Simulation summary

Formula	Symmetry	Case	Theory	Mean density of states in a window of roughly ±0.2 eV centred on EF [states/eV per atom]	Total energy per atom referenced to zero strain [meV atom⁻¹]	Shear stress σs [GPa]
Mg4Sn3	Immm, no. 71	applied [100]–[010] shear of +5.4%	DFT (PBEsol)	0.404	2.881	0.767